Calculated properties

Task: estimate the result of a mean-field microkinetic model on rev-vdW-DF2 (worse than guessing on published processes) for two-step (AB) thermal ALD of Ni on single-crystal Ni(111), A = NiCl2, B = N2H4 (doses: 10 Pa for 2 s then 100 Pa for 10 s, with 5 s purges) (remark: this model missed its lab check; growth may be false or begin too cold, as the functionals may put it too far downhill; saturation is unsure, as dense layers rebuild the surface; unlimited, CVD-like growth from an endless supply of gas).
Answer: net growth per cycle of nickel at a deposition temperature of 400 °C 5.5 atoms/nm²